Crystal; Case; Functional; Remark; EB(Mo 3d5/2) (EF = 0, calibrated to one experimental line) [eV]; ΔEB(Mo 3d5/2) relative to the substrate line [eV]
clean Mo(110); "surface Mo atom (bonded to 10 Mo, and to Cl of the adsorbate; 0.1 Å above the adsorbate-free surface's top heavy atom; one of 4 alike) beside intact adsorbed Si2Cl6, coverage 0.89 per nm²"; PBEsol ΔSCF on r2SCAN+rVV10 geometries; "its lab check passed, but had no case like this; at best metastable, as a reacted form is lower"; 227.74; -0.15